Q: What does r2SCAN+rVV10 give for the reaction O-[C6H15Si]* + MoCl5 → O-MoCl4* + [C6H15Si]Cl at a full inhibitor layer of butyl(dimethylamino)dimethylsilane (bound by SiMe2(nBu)(NMe2) + H* → SiC6H15* + C2H7N; 2.1 per nm²) on OH-terminated amorphous SiO2 (4.1 OH nm⁻²) (1.45 nm² cell) (remark: not checked against measurements; one patch of a glass that a learned potential made; the slab has a lower form)?
A: The reaction energy (from the separated reactants to the adsorbed products) is 0.60 eV.

Q: What does optB88-vdW//rev-vdW-DF2 give for the reaction CHCC* → CH* + C2* on Si-terminated TaSi2(10-12) (remark: the same calculation in rev-vdW-DF2 missed its lab check; the surface itself rearranges)?
A: The activation barrier from the adsorbed reactant is 1.46 eV.